With r2SCAN, we obtain for an O atom (bonded to 1 In, 1 Ga and 2 Zn; 3.23 Å from the defect) at an O vacancy (charge +2; the missing O was bonded to 2 In and 2 Zn; nearest metals Zn at 2.0 Å, In at 2.2 Å, In at 2.5 Å, Zn at 2.6 Å and Ga at 3.1 Å) in amorphous form of InGaZnO4 (remark: such values missed their lab check; a learned potential made the glass; includes a lasting rearrangement of the glass) a ¹⁷O C_Q of 2.55 MHz and an EFG tensor asymmetry of 0.15.